DFT results

BaSrHfTiO6 [Pmmm]; DFT-PBEsol; average electron effective mass: 0.61 m_e